Q: What does r2SCAN-L give for S3TeZn4 [No. 121]?
A: The conduction-band effective mass is 0.18 m_0.

Task: estimate the HSE03 result for FePtCu2 intermetallic [No. 119].
Answer: magnetization M 0.93 μB per atom

Q: What does r2SCAN give for the (010) surface plane of MgCdHg3Te5 (magnesium cadmium mercury telluride) [No. 44] (6.9 Å film)?
A: The theoretical electronic band gap is 1.12 eV.

Q: What does PBEsol give for a substitutional Pb impurity at the Li site (site 1 of 2) in NaLi2InF6 (sodium lithium indium fluoride) [No. 146] (1 in 8)?
A: The ΔE_sub is 4.68 eV.

Q: What does PBEsol+D3(BJ) give for a neutral vacancy on the Si sublattice in O3SiZn [No. 155] (40-atom cell, from the pure elements) (remark: doubtful: it includes the strain energy of another functional's geometry)?
A: The defect formation enthalpy ΔHf is 12.11 eV.

Q: What does HSE06 give for the (100) surface plane of TiVC (titanium vanadium carbide) [No. 119] (4.1 Å film)?
A: The theoretical lowest direct bandgap is 0.264 eV.

Task: estimate the HSE06 result for a neutral vacancy on the Ge sublattice (site 2 of 3) in La2Pt3AgGe4 (lanthanum platinum silver germanide) [No. 115] (30-atom cell).
Answer: density of states N(E) averaged over approximately EF ± 0.4 eV 0.382 states/eV per atom

Task: estimate the mBEEF result for In substituting for Sb in Sn4SbAs2 [I-42m] (1 in 5).
Answer: density of states N(E) averaged over approximately EF ± 0.4 eV 0.306 states/eV per atom

Q: What does PBEsol+SOC give for a substitutional Cu impurity at the Zn site in CdSnZnO3 (cadmium tin zinc oxide) [No. 11] (1 in 4)?
A: The net spin magnetic moment per cell is 0.997 μ_B, the largest single-site spin moment (m_max) is 0.529 μ_B and the maximum on-site orbital magnetic moment (absolute value) is 0.031 μ_B.

Q: What does PBEsol+U give for the (010) surface of Na2Li2NpO5 [Cm] (9.0 Å film) (remark: doubtful: it includes the strain energy of another functional's geometry)?
A: The surface energy σ is 0.52 J m⁻².

Task: estimate the r2SCAN+rVV10 result for a substitutional Lu impurity at the W site in α-CW (1 in 18) (remark: doubtful: it includes the strain energy of another functional's geometry).
Answer: ΔE_sub 2.95 eV

Task: estimate the SCAN+rVV10 result for the (110) surface plane of RuPdP (ruthenium palladium phosphide) [No. 216] (9.8 Å film).
Answer: density of states N(E) averaged over approximately EF ± 0.2 eV 0.494 states/eV per atom